First-principles data

Ag2Cr3S8Ta (P1, triclinic) was studied in r²SCAN, where its electron density-of-states effective mass equals 6.6 m_0, its effective DOS N_c (T = 300 K) equals 4.2e+20 cm^-3, its separation between the lowest conduction band and the next one of the same spin equals 0.07 eV, its valence-band hole effective mass equals 2.2 m_0, its density of states effective mass of holes equals 2.7 m_0 and its hole effective density of states (Nv) at 300 K equals 1.1e+20 cm^-3.